Simulation summary

rutile-structured TiO$_{2}$ with Ti-site Sn substitution (2 in 8 f.u.) (single SQS, zero stress, space group P1, ideal rutile axes with a ≤ b) was studied in r²SCAN+rVV10 (remark: this method missed its lab check; functionals disagree on how polar it is; the cell is polar, so this may be a frozen ferroelectric's response; undoped rutile TiO2 comes out much too soft), where its soft-mode frequency along a equals 42 cm-1, its soft-mode frequency along b equals 42 cm-1, its soft-mode frequency along c equals 255 cm-1, its soft-mode share of the ionic permittivity along a equals 0.36, its soft-mode share of the ionic permittivity along b equals 0.44 and its soft-mode share of the ionic permittivity along c equals 0.44.
Within DFT (LDA), rock-salt-structured MgO with Mg-site Be substitution (8 in 16 f.u.) (lowest-energy configuration found, zero stress, space group P1, pseudocubic axes with a ≤ b ≤ c) (remark: the same calculation in r2SCAN+rVV10 missed its lab check; the rock-salt cell is probably only metastable; the rock-salt cell is far from its ideal form) is found to have a soft-mode frequency along a of 212 cm-1, a soft-mode frequency along b of 140 cm-1, a soft-mode frequency along c of 223 cm-1, a soft-mode share of the ionic permittivity along a of 0.10, a soft-mode share of the ionic permittivity along b of 0.16 and a soft-mode share of the ionic permittivity along c of 0.08.
Within DFT-PBEsol, rutile TiO2 with 1 Mg for Ti and 1 O vacancy in 8 formula units (lowest arrangement found, (110) film clamped to the lattice of MoO2, space group P1, the ideal rutile cell's axes a ≤ b) (remark: the same calculation in r2SCAN+rVV10 missed its lab check; for one orientation of the dopants; the cell is polar, so this may be a frozen ferroelectric's response; r2SCAN+rVV10 missed a lab check of how strain shifts anatase's soft mode; undoped rutile TiO2 comes out much too soft) is found to have a soft-mode frequency along a of 113 cm-1, a soft-mode frequency along b of 109 cm-1, a soft-mode frequency along c of 130 cm-1, a soft-mode share of the ionic permittivity along a of 0.16, a soft-mode share of the ionic permittivity along b of 0.14 and a soft-mode share of the ionic permittivity along c of 0.12.
rutile TiO2 with 1 La for Ti and 1 interstitial Li in 8 formula units (lowest arrangement found, stress-free, space group P1, the ideal rutile cell's axes a ≤ b) was studied in DFT-PBEsol (remark: the same calculation in r2SCAN+rVV10 missed its lab check; the rutile cell is partly reconstructed; the cell is polar, so this may be a frozen ferroelectric's response; undoped rutile TiO2 comes out much too soft), where its soft-mode frequency along a equals 218 cm-1, its soft-mode frequency along b equals 241 cm-1, its soft-mode frequency along c equals 115 cm-1, its soft-mode share of the ionic permittivity along a equals 0.14, its soft-mode share of the ionic permittivity along b equals 0.12 and its soft-mode share of the ionic permittivity along c equals 0.20.
perovskite SrTiO3 ((111) film clamped to the lattice of SrIrO3, space group Cc, pseudocubic axes a ≤ b ≤ c) was studied in r²SCAN+rVV10 (remark: this method missed its lab check; functionals disagree on how polar it is; the cell is polar, so this may be a frozen ferroelectric's response; r2SCAN+rVV10 missed a lab check of how strain shifts anatase's soft mode; omits the quantum motion that keeps real SrTiO3 non-polar), where its soft-mode frequency along a equals 37 cm-1, its soft-mode frequency along b equals 36 cm-1, its soft-mode frequency along c equals 36 cm-1, its soft-mode share of the ionic permittivity along a equals 0.18, its soft-mode share of the ionic permittivity along b equals 0.33 and its soft-mode share of the ionic permittivity along c equals 0.33.
Sc/Ta-substituted BaTiO$_{3}$ in the perovskite structure (1 Ti-site Sc and 1 Ti-site Ta per 8 f.u.) (most stable configuration found, fully relaxed, monoclinic Cm, pseudocubic a ≤ b ≤ c) was studied in r²SCAN+rVV10 (remark: this method missed its lab check; the cell is polar, so this may be a frozen ferroelectric's response), where its soft-mode frequency along a equals 159 cm-1, its soft-mode frequency along b equals 159 cm-1, its soft-mode frequency along c equals 172 cm-1, its soft-mode share of the ionic permittivity along a equals 0.21, its soft-mode share of the ionic permittivity along b equals 0.21 and its soft-mode share of the ionic permittivity along c equals 0.22.
Within DFT-PBEsol, the perovskite modification of KTaO$_{3}$ (coherently strained (001) film, biaxial ε$_{∥}$ = -3%, P4mm symmetry, referred to pseudocubic axes with b ≥ a) (remark: the same calculation in r2SCAN+rVV10 missed its lab check; functionals give different space groups; r2SCAN+rVV10 missed a lab check of how strain shifts anatase's soft mode; the soft mode is very sensitive to the pseudopotentials) is found to have a soft-mode frequency along a of 172 cm-1, a soft-mode frequency along b of 172 cm-1, a soft-mode frequency along c of 278 cm-1, a soft-mode share of the ionic permittivity along a of 0.34, a soft-mode share of the ionic permittivity along b of 0.34 and a soft-mode share of the ionic permittivity along c of 0.76.
Within DFT-PBEsol, perovskite SrTiO3 with 1 La for Sr and 1 Sc for Ti in 8 formula units (one quasi-random cell, stress-free, space group R3, pseudocubic axes a ≤ b ≤ c) (remark: the same calculation in r2SCAN+rVV10 missed its lab check; the cell is polar, so this may be a frozen ferroelectric's response; omits the quantum motion that keeps real SrTiO3 non-polar) is found to have a soft-mode frequency along a of 138 cm-1, a soft-mode frequency along b of 138 cm-1, a soft-mode frequency along c of 138 cm-1, a soft-mode share of the ionic permittivity along a of 0.31, a soft-mode share of the ionic permittivity along b of 0.31 and a soft-mode share of the ionic permittivity along c of 0.31.
rutile-structured TiO$_{2}$ with Ti-site Hf substitution (1 in 8 f.u.) ((001)-oriented P1 film, biaxial misfit strain u$_{m}$ = +2%, parent rutile cell axes ordered a ≤ b) was studied in DFT-PBEsol (remark: the same calculation in r2SCAN+rVV10 missed its lab check; functionals disagree on how polar it is; the cell is polar, so this may be a frozen ferroelectric's response; r2SCAN+rVV10 missed a lab check of how strain shifts anatase's soft mode; undoped rutile TiO2 comes out much too soft), where its soft-mode frequency along a equals 31 cm-1, its soft-mode frequency along b equals 31 cm-1, its soft-mode frequency along c equals 84 cm-1, its soft-mode share of the ionic permittivity along a equals 0.42, its soft-mode share of the ionic permittivity along b equals 0.56 and its soft-mode share of the ionic permittivity along c equals 0.44.
Within r²SCAN+rVV10, rutile TiO$_{2}$ with 2 Al_Ti and 1 V_O per 8-f.u. cell (most stable configuration found, (101)-oriented film, +1% in-plane biaxial strain, P1 symmetry, axes of the ideal rutile cell) (remark: this method missed its lab check; r2SCAN+rVV10 missed a lab check of how strain shifts anatase's soft mode; undoped rutile TiO2 comes out much too soft) is found to have a soft-mode frequency along a of 264 cm-1, a soft-mode frequency along b of 264 cm-1, a soft-mode frequency along c of 133 cm-1, a soft-mode share of the ionic permittivity along a of 0.13, a soft-mode share of the ionic permittivity along b of 0.20 and a soft-mode share of the ionic permittivity along c of 0.40.
perovskite CaTiO3 with 1 Y for Ca and 1 Al for Ti in 8 formula units (one quasi-random cell, stress-free, space group P1, pseudocubic axes a ≤ b ≤ c) was studied in DFT-PBEsol (remark: the same calculation in r2SCAN+rVV10 missed its lab check; the cell is polar, so this may be a frozen ferroelectric's response), where its soft-mode frequency along a equals 75 cm-1, its soft-mode frequency along b equals 110 cm-1, its soft-mode frequency along c equals 120 cm-1, its soft-mode share of the ionic permittivity along a equals 0.61, its soft-mode share of the ionic permittivity along b equals 0.54 and its soft-mode share of the ionic permittivity along c equals 0.37.
Cd-substituted perovskite SrTiO$_{3}$ (1 Cd on Sr sites per 4 formula units) (stress-free, space group Amm2, pseudocubic axes a ≤ b ≤ c) was studied in DFT (LDA) (remark: the same calculation in r2SCAN+rVV10 missed its lab check; functionals disagree on how polar it is; the cell is polar, so this may be a frozen ferroelectric's response; omits the quantum motion that keeps real SrTiO3 non-polar), where its soft-mode frequency along a equals 63 cm-1, its soft-mode frequency along b equals 103 cm-1, its soft-mode frequency along c equals 56 cm-1, its soft-mode share of the ionic permittivity along a equals 0.53, its soft-mode share of the ionic permittivity along b equals 0.20 and its soft-mode share of the ionic permittivity along c equals 0.88.
Within DFT (LDA), Ruddlesden-Popper Sr2HfO4 ((001) film at -2% biaxial strain, space group Pbca, the ideal Ruddlesden-Popper cell's axes a ≤ b) (remark: the same calculation in r2SCAN+rVV10 missed its lab check; r2SCAN+rVV10 missed a lab check of how strain shifts anatase's soft mode) is found to have a soft-mode frequency along a of 85 cm-1, a soft-mode frequency along b of 85 cm-1, a soft-mode frequency along c of 175 cm-1, a soft-mode share of the ionic permittivity along a of 0.13, a soft-mode share of the ionic permittivity along b of 0.13 and a soft-mode share of the ionic permittivity along c of 0.14.
the perovskite modification of RbTaO$_{3}$ (stress-free, space group Amm2, pseudocubic axes a ≤ b ≤ c) was studied in r²SCAN+rVV10 (remark: this method missed its lab check; functionals disagree on whether it's polar; the cell is polar, so this may be a frozen ferroelectric's response; one mode may be slightly unstable; the soft mode is very sensitive to the pseudopotentials), where its soft-mode frequency along a equals 16 cm-1, its soft-mode frequency along b equals 120 cm-1, its soft-mode frequency along c equals 120 cm-1, its soft-mode share of the ionic permittivity along a equals 1, its soft-mode share of the ionic permittivity along b equals 0.64 and its soft-mode share of the ionic permittivity along c equals 0.13.
Within DFT (LDA), a perovskite (CaTiO$_{3}$)_8 cell with Y occupying 2 of the Ca positions and 1 more left vacant (lowest in energy of the configurations tested, no applied stress, space group Pm, referred to pseudocubic axes a ≤ b ≤ c) (remark: the same calculation in r2SCAN+rVV10 missed its lab check; the perovskite cell's tilts and polarity may come from its cation order; the cell is polar, so this may be a frozen ferroelectric's response) is found to have a soft-mode frequency along a of 104 cm-1, a soft-mode frequency along b of 126 cm-1, a soft-mode frequency along c of 160 cm-1, a soft-mode share of the ionic permittivity along a of 0.23, a soft-mode share of the ionic permittivity along b of 0.36 and a soft-mode share of the ionic permittivity along c of 0.15.
a (110) superlattice of perovskite SrTiO3 and CaTiO3 (1 and 1 cation planes in turn, stress-free, space group P42mc, pseudocubic axes a ≤ b) was studied in DFT-PBEsol (remark: the same calculation in r2SCAN+rVV10 missed its lab check; the cell is polar, so this may be a frozen ferroelectric's response; omits the quantum motion that keeps real SrTiO3 non-polar), where its soft-mode frequency along a equals 93 cm-1, its soft-mode frequency along b equals 93 cm-1, its soft-mode frequency along c equals 99 cm-1, its soft-mode share of the ionic permittivity along a equals 0.20, its soft-mode share of the ionic permittivity along b equals 0.20 and its soft-mode share of the ionic permittivity along c equals 0.34.